Relaxed structures from a DFT study of Hf on Mg's site in MgZnSe2 (P-4m2)

They can include metastable forms and reference structures, such as a clean host or a free molecule. Learned potentials proposed many of the starting structures, and made any amorphous part.

A periodic cell (HfMg11Se24Zn12, charge +2), relaxed in DD-RSH-CAM:
48
Lattice="-4.0806 -8.1612 -5.8158 4.0806 -8.1612 5.8158 -8.1612 4.0806 5.8158" pbc="T T T"
Zn -6.226 -6.136 -2.824
Se -2.049 -12.228 -1.486
Se -6.094 -8.173 -1.492
Se -2.028 -8.167 -1.475
Se -6.119 -4.084 -1.507
Se -2.051 -4.102 -1.495
Mg -4.098 -12.207 0.011
Mg -8.138 -8.17 0.008
Mg -4.067 -8.163 0.036
Hf -12.226 -4.085 0.015
Mg -4.092 -4.108 0.016
Mg -8.095 -4.08 0.063
Se 0.005 -14.295 1.52
Se -4.066 -10.202 1.538
Se 0.008 -10.203 1.532
Se -8.126 -6.135 1.509
Se -4.063 -6.127 1.519
Se 0.019 -6.121 1.527
Se -8.137 -2.018 1.5
Se -4.082 -2.047 1.487
Se 0.017 -2.041 1.511
Zn -2.031 -10.191 2.934
Zn -6.107 -10.073 2.866
Zn -6.084 -6.103 2.923
Zn -2.035 -6.117 2.91
Zn -6.105 -2.055 2.914
Zn -10.069 -6.106 2.975
Zn -10.077 -2.067 2.974
Zn -2.144 -2.042 2.964
Se -6.12 -12.238 4.322
Se -2.002 -8.15 4.308
Se 2.077 -8.163 4.315
Se -6.101 -8.135 4.341
Se -6.115 -4.075 4.315
Se -2.022 -4.076 4.301
Se -6.097 -0.016 4.323
Mg -8.151 -8.104 5.788
Mg -4.039 -8.147 5.804
Mg -8.128 -4.082 5.835
Mg -4.069 -4.073 5.79
Mg -8.15 -0.067 5.774
Mg -0.031 -8.151 5.863
Se -4.064 -6.104 7.312
Se -0.005 -6.094 7.324
Se -4.054 -2.051 7.324
Zn -6.094 -6.24 8.655
Zn -2.047 -6.227 8.679
Zn -6.089 -1.928 8.66

A periodic cell (HfMg11Se24Zn12, charge +1, net moment 1 μB), relaxed in DD-RSH-CAM with forces of up to 0.13 eV/Å left:
48
Lattice="-4.0806 -8.1612 -5.8158 4.0806 -8.1612 5.8158 -8.1612 4.0806 5.8158" pbc="T T T"
Zn -6.172 -6.118 -2.857
Se -2.032 -12.253 -1.491
Se -6.113 -8.165 -1.496
Se -2.023 -8.163 -1.49
Se -6.13 -4.074 -1.495
Se -2.044 -4.078 -1.489
Mg -4.081 -12.231 0.002
Mg -8.159 -8.155 -0.002
Mg -4.068 -8.153 0.008
Mg -8.149 -4.077 0.026
Mg -4.09 -4.088 0.014
Se -4.06 -10.197 1.5
Se 0.001 -10.218 1.501
Se -8.152 -6.121 1.505
Se -4.073 -6.121 1.511
Se 0.004 -6.112 1.5
Se -8.152 -2.029 1.499
Se -4.079 -2.037 1.5
Se 0.012 -14.278 1.56
Se 0.006 -2.052 1.558
Zn -2.033 -10.201 2.913
Zn -6.102 -10.128 2.861
Zn -6.106 -6.107 2.912
Zn -2.035 -6.118 2.904
Zn -6.115 -2.042 2.909
Zn -10.13 -6.125 2.957
Zn -2.098 -2.052 2.954
Zn -10.128 -2.039 2.957
Se -6.111 -12.232 4.258
Se -6.108 -8.151 4.314
Se -2.01 -8.16 4.301
Se 2.056 -8.17 4.255
Se -6.115 -4.073 4.31
Se -2.035 -4.09 4.319
Se -6.117 0.005 4.31
Mg -8.145 -8.153 5.799
Mg -4.052 -8.162 5.795
Mg 0.002 -8.166 5.822
Mg -8.14 -4.084 5.825
Mg -4.078 -4.08 5.809
Mg -8.154 -0.015 5.797
Hf -8.152 4.069 5.818
Se -4.07 -6.127 7.305
Se 0.017 -6.122 7.304
Se -4.067 -2.036 7.309
Zn -6.113 -6.19 8.669
Zn -2.029 -6.175 8.675
Zn -6.111 -1.984 8.673

A periodic cell (HfMg11Se24Zn12), relaxed in DD-RSH-CAM with forces of up to 0.11 eV/Å left:
48
Lattice="-4.0806 -8.1612 -5.8158 4.0806 -8.1612 5.8158 -8.1612 4.0806 5.8158" pbc="T T T"
Zn -6.331 -6.051 -2.799
Se -2.095 -4.214 -1.602
Se -2.032 -12.226 -1.493
Se -6.123 -8.129 -1.476
Se -1.991 -8.18 -1.404
Se -6.217 -4.041 -1.414
Mg -4.042 -4.06 -0.052
Mg -0.123 -4.14 -0.111
Mg -4.06 -12.196 0.025
Mg 0.002 -12.134 0.013
Mg -8.157 -8.112 0.037
Mg -4.062 -8.101 0.012
Mg -8.313 -4.006 0.09
Hf -11.902 -4.04 0.268
Se -0.264 -14.158 1.53
Se -4.057 -10.153 1.517
Se -8.091 -6.098 1.546
Se -4.043 -6.073 1.523
Se 0.055 -6.072 1.538
Se -4.039 -2.021 1.496
Se -7.975 -1.939 1.521
Se 0.021 -10.159 1.583
Se -0.017 -2.131 1.569
Zn -10.083 -3.075 2.146
Zn -6.114 -10.089 2.847
Zn -6.054 -6.093 2.94
Zn -1.999 -6.1 2.906
Zn 2.04 -10.281 3.041
Zn -2.034 -10.197 2.957
Zn -10.103 -6.082 2.97
Zn -6.026 -2.006 2.959
Zn -2.117 -2.021 2.983
Se -6.124 -12.258 4.135
Se -6.1 -8.148 4.349
Se -1.967 -8.125 4.318
Se -6.088 -4.055 4.342
Se -2.016 -4.065 4.337
Se 2.235 -8.14 4.399
Se -6.121 0.036 4.37
Mg -4.023 -8.133 5.809
Mg 0.089 -8.143 5.81
Mg -4.057 -4.064 5.836
Mg -8.107 -4.052 5.877
Se -4.172 -6.104 7.306
Se -0.083 -6.104 7.302
Se -4.078 -2.01 7.316
Zn -2.14 -6.238 8.623
Zn -6.079 -2.024 8.761

A periodic cell (HfMg11Se24Zn12, charge -1, net moment 1 μB), relaxed in DD-RSH-CAM with forces of up to 0.13 eV/Å left:
48
Lattice="-4.0806 -8.1612 -5.8158 4.0806 -8.1612 5.8158 -8.1612 4.0806 5.8158" pbc="T T T"
Zn -6.167 -6.161 -3.059
Se -2.13 -4.302 -1.555
Se -6.099 -4.125 -1.596
Se -1.978 -8.16 -1.481
Se -6.094 -8.146 -1.523
Se -2.047 -12.226 -1.437
Mg -8.116 -8.169 -0.009
Mg -4.05 -8.156 -0.03
Mg -8.079 -4.102 -0.046
Mg -4.112 -4.128 -0.043
Mg -0.001 -12.232 0.085
Mg 0.035 -8.22 0.101
Se -0.005 -14.486 1.351
Se -0.034 -6.033 1.429
Se -4.044 -2.064 1.437
Se -4.066 -10.189 1.462
Se -8.162 -6.123 1.487
Se -4.099 -6.134 1.508
Se -8.123 -2.075 1.457
Se 0.125 -10.237 1.586
Se 0.018 -2.128 1.687
Zn -1.957 -10.216 2.808
Zn -6.096 -10.07 2.843
Zn 1.983 -5.961 2.829
Zn -10.214 -2.168 2.78
Zn -6.122 -6.108 2.922
Zn -2.026 -6.128 2.891
Zn -6.084 -2.113 2.851
Zn -10.109 -6.124 3.016
Zn -2.119 -2.066 2.989
Se 1.85 -7.992 4.237
Se -6.007 -12.091 4.257
Se -2.043 -8.19 4.259
Se -6.164 -8.128 4.316
Se -6.128 -4.088 4.314
Se -2.051 -4.11 4.338
Se -6.049 -0.167 4.332
Hf -8.216 3.687 5.576
Mg -8.199 0.122 5.664
Mg -4.08 -8.198 5.756
Mg -4.096 -4.105 5.84
Mg -0.094 -8.059 5.893
Mg -0.023 -4.168 5.896
Se -4.099 -6.181 7.203
Se -4.085 -2.035 7.319
Se -0.14 -6.121 7.445
Zn -5.413 -6.177 9.364
Zn -2.833 -6.168 9.373

A periodic cell (HfMg11Se24Zn12, charge -2), relaxed in DD-RSH-CAM:
48
Lattice="-4.0806 -8.1612 -5.8158 4.0806 -8.1612 5.8158 -8.1612 4.0806 5.8158" pbc="T T T"
Zn -6.252 -7.096 -3.746
Se -2.175 -12.036 -1.551
Se -6.171 -4.151 -1.597
Se -6.156 -8.172 -1.484
Se -1.997 -8.115 -1.423
Se -2.028 -4.079 -1.392
Mg -0.091 -12.448 -0.109
Mg -8.112 -4.035 -0.055
Mg -4.213 -4.031 -0.06
Mg -4.153 -12.142 -0.009
Mg -8.179 -8.105 0.015
Mg -4.105 -8.097 -0.01
Mg 0.011 -8.107 0.147
Mg 0.003 -4.109 0.121
Se -0.083 -10.322 1.382
Se 0.025 -1.895 1.429
Se -4.051 -10.122 1.523
Se -8.153 -6.05 1.506
Se -4.095 -6.058 1.497
Se -8.077 -2.015 1.505
Se -4.097 -2.009 1.502
Se 0.102 -6.091 1.612
Se 0.223 -14.128 1.751
Zn 1.915 -10.454 2.76
Zn -1.978 -6.133 2.842
Zn -6.086 -10.178 2.904
Zn -6.105 -6.079 2.923
Zn -10.199 -5.973 2.893
Zn -6.075 -2.022 2.94
Zn -2.039 -2.015 2.889
Zn -2.003 -10.24 2.974
Zn -9.982 -2.009 3.047
Se 1.843 -8.389 4.054
Se -6.106 -8.123 4.305
Se -1.975 -8.145 4.315
Se -2.093 -4.075 4.266
Se -6.238 -12.193 4.428
Se -6.151 -4.053 4.357
Se -6.16 0.03 4.351
Mg -4.031 -8.153 5.771
Hf 3.643 -7.787 5.813
Mg -4.088 -4.066 5.832
Mg 0.12 -8.051 5.876
Se -4.155 -6.139 7.298
Se -0.272 -5.971 7.334
Se -4.019 -2.002 7.285
Zn -2.196 -6.065 8.804
Zn -5.11 -1.968 9.527

A periodic cell (HfMg11Se24Zn12, charge -3, net moment 1 μB), relaxed in DD-RSH-CAM:
48
Lattice="-4.0806 -8.1612 -5.8158 4.0806 -8.1612 5.8158 -8.1612 4.0806 5.8158" pbc="T T T"
Zn -6.217 -7.096 -3.783
Zn -2.097 -10.03 -2.953
Se -2.215 -11.993 -1.576
Se -6.151 -4.133 -1.58
Se -6.144 -8.161 -1.472
Se -1.984 -8.113 -1.418
Se -2.009 -4.077 -1.376
Mg -0.144 -12.543 -0.141
Mg -8.12 -4.043 -0.069
Mg -4.154 -12.142 0.001
Mg -8.17 -8.106 0.01
Mg -4.096 -8.1 -0.009
Mg -4.193 -4.017 -0.045
Mg 0.017 -4.085 0.148
Mg 0.013 -8.138 0.158
Se -0.1 -10.372 1.35
Se -0.019 -1.883 1.425
Se -4.057 -10.112 1.535
Se -4.094 -6.058 1.505
Se -8.165 -6.048 1.508
Se -8.062 -2.022 1.504
Se -4.089 -1.995 1.51
Se 0.083 -6.104 1.6
Se 0.261 -14.129 1.774
Zn 1.894 -10.473 2.749
Zn -6.11 -10.192 2.918
Zn -6.116 -6.087 2.926
Zn -1.979 -6.139 2.866
Zn -6.063 -2.014 2.941
Zn -2.018 -2.009 2.895
Zn -1.992 -10.231 2.966
Zn -9.968 -2.006 3.057
Se 1.85 -8.415 4.003
Se -1.937 -8.15 4.334
Se -6.108 -8.119 4.311
Se -2.105 -4.079 4.279
Se -6.229 -12.175 4.424
Se -6.152 -4.054 4.359
Se -6.161 0.037 4.355
Mg -4.019 -8.167 5.756
Hf 3.641 -7.749 5.792
Mg -4.092 -4.08 5.846
Mg 0.226 -8.011 5.886
Se -4.165 -6.167 7.292
Se -4.03 -2.004 7.268
Se -0.299 -5.953 7.35
Zn -2.212 -6.034 8.814
Zn -5.154 -1.978 9.536

A periodic cell (HfMg11Se24Zn12, charge -4), relaxed in DD-RSH-CAM with forces of up to 0.10 eV/Å left:
48
Lattice="-4.0806 -8.1612 -5.8158 4.0806 -8.1612 5.8158 -8.1612 4.0806 5.8158" pbc="T T T"
Zn -2.057 -10.194 -2.922
Zn -6.374 -6.035 -2.813
Se -2.084 -4.226 -1.613
Se -2.097 -12.227 -1.546
Se -6.166 -8.142 -1.506
Se -2.053 -8.199 -1.446
Se -6.328 -3.989 -1.42
Mg -4.096 -4.04 -0.166
Mg -4.079 -12.165 0.041
Mg -0.048 -12.208 -0.045
Mg -4.108 -8.23 0.03
Mg -0.17 -4.07 -0.006
Mg -8.579 -3.828 -0.003
Mg -8.18 -8.134 0.062
Mg -0.013 -8.037 0.051
Se -4.081 -6.058 1.393
Se -8.198 -6.004 1.42
Se 0.002 -1.92 1.435
Se -0.016 -10.148 1.508
Se 0.062 -6.036 1.538
Se -4.016 -2.059 1.475
Se -4.209 -10.189 1.589
Se -7.915 -1.918 1.592
Se -0.27 -14.031 1.688
Zn -10.182 -3.049 2.073
Zn -6.146 -5.849 2.703
Zn -2.116 -10.204 2.81
Zn -1.99 -6.086 2.786
Zn -1.988 -2.023 2.874
Zn 2.005 -10.318 2.968
Zn -5.97 -1.997 2.98
Se -6.091 -12.681 3.965
Se -2.061 -8.129 4.241
Se -2.039 -4.075 4.287
Se -6.113 -4.007 4.327
Zn -6.373 -10.011 4.424
Se 2.129 -8.314 4.385
Se -6.114 -7.611 4.352
Se -6.153 -0.044 4.406
Mg -4.125 -8.236 5.745
Mg 0.026 -8.224 5.701
Hf -7.74 -11.833 5.752
Mg -4.07 -4.059 5.84
Se -4.205 -6.181 7.218
Se -0.085 -6.2 7.197
Se -3.988 -2.024 7.197
Zn -2.176 -6.51 8.49
Zn -4.81 -2.083 9.473

A periodic cell (HfMg11Se24Zn12, net moment 2 μB), relaxed in DD-RSH-CAM:
48
Lattice="-4.0806 -8.1612 -5.8158 4.0806 -8.1612 5.8158 -8.1612 4.0806 5.8158" pbc="T T T"
Hf -4.078 -8.164 -5.806
Zn -2.006 -10.215 -2.85
Zn -6.142 -6.102 -2.861
Zn -2.007 -6.096 -2.852
Se -2.021 -12.275 -1.495
Se -6.13 -8.156 -1.487
Se -2.024 -8.156 -1.489
Se -6.135 -4.059 -1.479
Se -2.037 -4.048 -1.48
Mg -4.074 -8.149 -0.005
Mg -8.195 -4.072 -0.004
Mg -4.086 -4.072 0.012
Mg 0.004 -4.052 0.009
Se -4.059 -10.199 1.477
Se -0.013 -10.218 1.481
Se -8.175 -6.111 1.504
Se -4.085 -6.116 1.507
Se -0.016 -6.108 1.485
Se -8.174 -2.037 1.505
Se -4.077 -2.03 1.513
Se 0.008 -14.242 1.6
Se 0.004 -2.077 1.604
Zn -6.111 -10.179 2.846
Zn -2.038 -10.207 2.902
Zn -6.129 -6.118 2.901
Zn -2.042 -6.122 2.903
Zn -6.128 -2.035 2.898
Zn -2.07 -2.053 2.958
Se -6.093 -12.243 4.212
Se 2.015 -8.169 4.215
Se -6.126 -8.171 4.288
Se -2.033 -8.167 4.296
Se -6.124 -4.077 4.299
Se -2.042 -4.103 4.329
Se -6.136 0.012 4.295
Mg -8.146 -8.19 5.819
Mg -4.08 -8.182 5.783
Mg 0.02 -8.177 5.787
Mg -8.147 -4.08 5.824
Mg -4.091 -4.09 5.81
Mg 0.013 -4.092 5.812
Mg -4.102 0.018 5.806
Se -4.083 -6.147 7.286
Se 0.032 -6.144 7.297
Se -4.086 -2.033 7.287
Zn -6.128 -6.154 8.668
Zn -2.027 -6.148 8.658
Zn -6.13 -2.021 8.672

A periodic cell (HfMg11Se24Zn12, charge -1, atomic moments summing to 0.6 μB), relaxed in r2SCAN+rVV10 with forces of up to 0.17 eV/Å left:
48
Lattice="-4.0806 -8.1612 -5.8158 4.0806 -8.1612 5.8158 -8.1612 4.0806 5.8158" pbc="T T T"
Zn -6.158 -6.176 -3.071
Se -2.126 -4.32 -1.584
Se -6.1 -4.136 -1.619
Se -2.047 -12.21 -1.468
Se -6.094 -8.152 -1.54
Se -1.988 -8.166 -1.501
Mg -8.125 -8.17 -0.014
Mg -4.056 -8.157 -0.021
Mg -8.081 -4.105 -0.043
Mg -4.107 -4.127 -0.048
Mg -0.006 -12.252 0.085
Mg 0.028 -8.222 0.097
Se -0.002 -14.526 1.346
Se -4.072 -10.191 1.49
Se -8.164 -6.127 1.506
Se -4.095 -6.13 1.53
Se -0.029 -6.032 1.453
Se -8.125 -2.075 1.472
Se -4.048 -2.066 1.458
Se 0.111 -10.246 1.6
Se 0.015 -2.101 1.673
Zn -1.958 -10.223 2.809
Zn -6.103 -10.048 2.842
Zn -10.22 -2.183 2.776
Zn -6.124 -6.107 2.921
Zn -2.02 -6.127 2.892
Zn -6.088 -2.119 2.854
Zn -10.116 -6.117 3.003
Zn -2.112 -2.06 2.978
Se -6.022 -12.059 4.242
Se -2.038 -8.189 4.242
Se 1.874 -7.958 4.23
Se -6.161 -8.115 4.303
Se -6.13 -4.092 4.296
Se -2.042 -4.103 4.311
Se -6.06 -0.176 4.308
Hf -8.209 3.656 5.519
Mg -8.202 0.118 5.665
Mg -4.075 -8.186 5.763
Mg -4.092 -4.107 5.834
Mg -0.086 -8.061 5.894
Mg -0.017 -4.163 5.892
Se -4.097 -6.171 7.252
Se -4.087 -2.033 7.332
Se -0.127 -6.117 7.458
Zn -6.172 -1.86 8.64
Zn -5.379 -6.182 9.435
Zn -2.871 -6.167 9.442
